BaMnO3 in P63mc was studied in LDA+U (remark: not the ground state; doubtful: it includes the strain energy of another functional's geometry), where its ΔE (vs. P63cm phase) equals 1.100 meV per atom.